Simulation summary

We ran r²SCAN on L12 Pt3In [Pm-3m] and found that its net magnetic moment is 0.00 μB per atom.